Simulation summary

When Hg3ZnCl4 [C2/m] (anion: Cl) is calculated with r2SCAN+D4, the reaction energy for hydrolysis to HCl is 0.23 eV per H₂O.

We ran DFT (r2SCAN) on Rb₂LiGdCl₆ [#225] (anion: Cl, start: crystal) (remark: the crystal is unstable) and found that its reaction energy for hydrolysis to HCl is 0.03 eV per H₂O.

When (C₂N₄Cl₂)(Cl₂) [#2] (anion: Cl) is calculated with r2SCAN+D4, the reaction energy for hydrolysis to HCl is -1.12 eV per H₂O.

When elpasolite cesium sodium bismuth chloride is calculated with r2SCAN+rVV10, the reaction energy for hydrolysis to HCl is 1.21 eV per H₂O.